Q: What does DFT-PBEsol give for ordered Ba2Hf0.5Zr0.5PbO6 (space group I4/mmm)?
A: The density is 7.843 g/cc, the average distance from each atom to its closest neighbor is 2.265 angstrom, the unit cell dimension a is 5.983 angstrom, the lattice constant c is 16.86 angstrom, the mean Zr–neighbor distance (6 nearest neighbors) is 2.104 angstrom and the mean Hf–neighbor distance (6 nearest neighbors) is 2.084 angstrom.

Q: What does DFT-PBEsol give for LiNaS3 (space group Cmc2_1)?
A: The density is 2.140 g/cc, the average distance from each atom to its closest neighbor is 2.344 angstrom, the unit cell dimension a is 6.681 angstrom, the b-axis lattice constant is 7.819 angstrom, the lattice constant c is 7.493 angstrom and the mean Na–neighbor distance (8 nearest neighbors) is 2.998 angstrom.

Q: What does DFT-PBE give for Hf2SiGeO8 (space group Immm)?
A: The density is 7.508 g/cc, the average distance from each atom to its closest neighbor is 1.886 angstrom, the unit cell dimension a is 6.052 angstrom, the b-axis lattice constant is 6.472 angstrom, the lattice constant c is 6.615 angstrom and the mean Ge–neighbor distance (6 nearest neighbors) is 1.960 angstrom.

Q: What does DFT-PBE give for AgIn4Ni (space group I422)?
A: The density is 8.200 g/cc, the average distance from each atom to its closest neighbor is 2.856 angstrom, the mean Ag–neighbor distance (10 nearest neighbors) is 2.868 angstrom and the mean Ni–neighbor distance (10 nearest neighbors) is 2.868 angstrom.

Task: estimate the DFT-PBEsol result for ordered Mg0.2Cd0.8O (space group Cm).
Answer: density 6.013 g/cc, average distance from each atom to its closest neighbor 2.105 angstrom, unit cell dimension a 11.66 angstrom, b-axis lattice constant 3.491 angstrom, lattice constant c 8.629 angstrom and conventional unit cell angle β 119.4 deg

Task: estimate the DFT-PBEsol result for AsCa3Hg3P2 (space group P-6).
Answer: density 7.065 g/cc, average distance from each atom to its closest neighbor 2.880 angstrom, unit cell dimension a 7.489 angstrom, lattice constant c 4.156 angstrom, mean As–neighbor distance (9 nearest neighbors) 3.033 angstrom and mean P–neighbor distance (9 nearest neighbors) 2.930 angstrom

Q: What does DFT-PBE give for N2ScZr (space group P4/mmm)?
A: The density is 5.821 g/cc, the average distance from each atom to its closest neighbor is 2.267 angstrom, the mean Sc–neighbor distance (6 nearest neighbors) is 2.271 angstrom and the mean Zr–neighbor distance (6 nearest neighbors) is 2.271 angstrom.

Q: What does DFT-PBEsol give for Cu3AgI4 (space group P-43m)?
A: The density is 5.990 g/cc, the average distance from each atom to its closest neighbor is 2.609 angstrom, the unit cell dimension a is 6.068 angstrom, the mean Cu–neighbor distance (4 nearest neighbors) is 2.588 angstrom and the mean Ag–neighbor distance (4 nearest neighbors) is 2.756 angstrom.

Task: estimate the DFT-PBEsol result for BaNO2Ta (space group P4/mmm).
Answer: density 8.806 g/cc, average distance from each atom to its closest neighbor 2.216 angstrom, unit cell dimension a 4.089 angstrom, lattice constant c 4.107 angstrom and mean Ba–neighbor distance (8 nearest neighbors) 2.895 angstrom

Q: What does DFT-PBEsol give for Na3P2NO6 (space group Imm2)?
A: The density is 2.262 g/cc, the average distance from each atom to its closest neighbor is 1.682 angstrom, the unit cell dimension a is 5.702 angstrom, the b-axis lattice constant is 10.33 angstrom, the lattice constant c is 6.004 angstrom and the mean N–neighbor distance (2 nearest neighbors) is 1.268 angstrom.

Task: estimate the DFT-PBE result for AlBN2 (space group P-4m2).
Answer: density 3.334 g/cc, average distance from each atom to its closest neighbor 1.703 angstrom, mean B–neighbor distance (4 nearest neighbors) 1.654 angstrom and mean Al–neighbor distance (4 nearest neighbors) 1.850 angstrom

Task: estimate the DFT-PBEsol result for ordered ScZnAl0.5In0.5O4 (space group Cm).
Answer: density 4.912 g/cc, average distance from each atom to its closest neighbor 1.977 angstrom, unit cell dimension a 17.52 angstrom, b-axis lattice constant 3.314 angstrom, lattice constant c 5.751 angstrom and conventional unit cell angle β 96.70 deg